Simulation summary

Compound  Space group  Case  Functional  Remark  Result
Pbcn-phase HfO2 with In and Ta substituting 12.5% and 12.5% of the cations, respectively  -  stress-free, one quasi-random Hf24In4Ta4O64 cell  r2SCAN+rVV10  -  effective coordination number of oxygen 2.8; mean interatomic distance from O to its bonded neighbors 2.070 Å
the reaction CH3CNHCH3* → CH3CNHCH2* + H* on Ni-terminated δ-Ni2Si(100) (axes b < a < c)  -  -  rev-vdW-DF2  -  breaking C-H bond distance at the TS 1.65 Å; imaginary frequency of the transition state (magnitude, rigid slab) 841 1/cm; q_ads(TS), net Bader charge -0.09 e; ZPE correction to E_a,fwd -0.14 eV
SiOCN (amorphous, 11 at% H, model formula Si40O40N18C10H14)  -  reaction Si-O + HF → Si-F + H-O of one molecule with one Si-O bond, at one 1.64 Å bond picked for a low product, with the attacked Si bonded to 3 O and 1 C, and the leaving O to 2 Si at an angle of 144° to the bond  rev-vdW-DF2 on r2SCAN+rVV10 geometries  barely checked against measurements; the glass is a bond-switching model; probably about 0.2 eV too low, to judge by coupled cluster on molecules  energy of the transition state with respect to the separated reactants (free molecule and glass) 0.90 eV; activation energy relative to the molecule's lowest-energy state next to the bond 0.40 eV
elementary step CH3N(CH3)CH2CNCH3* + * → CH3NCCH2* + N(CH3)2* on Si-terminated CoSi2(111)  -  -  harmonic transition-state theory on RPBE//rev-vdW-DF2  -  log₁₀ of the forward rate constant k_f (s⁻¹) at 200 °C 6.9; log₁₀ of the forward rate constant k_f (s⁻¹) at 300 °C 8.2; log₁₀ of the forward rate constant k_f (s⁻¹) at 400 °C 9.1; log10(k_rev/s⁻¹) at 300 °C, per site at unit coverages 2.2
gas-phase dissociation AlMe2(iBu) → AlMe(iBu) + CH3  -  -  ωB97M-V//ωB97X-D3(BJ)  not checked against measurements  BDE(0 K) 3.64 eV
C in place of one Ta atom 3.3 Å below the N-terminated ε-TaN(10-11) surface  -  C relaxes off the site  rev-vdW-DF2  this method missed its lab check on pure metals  substitutional defect formation energy (μ_C from gaseous CH4 minus 2 H2, μ_Ta from bulk solid Ta) 6.60 eV
hydroxyl-terminated α-Al2O3(0001) (15.3 μ-OH/nm²)  -  band of the bend of CH bonded to two C and Hf (the 5th highest in wavenumber of 8 such; 2 modes per cell) at the reacting site after the step O-H* + Hf(MeCp)2Me(OMe) → O-Hf(MeCp)2(OMe)* + CH4, 1.4 nm² cell  r2SCAN+rVV10  such values missed their lab check in r2SCAN+rVV10; the product may have lower forms  lowest harmonic frequency in the band 948 1/cm; highest harmonic frequency in the band 957 1/cm
BN  F-43m  interstitial O  r2SCAN with HSE06 band edges  a lower state may be missing; a charge may not be stable  lowest stable charge state q -2 e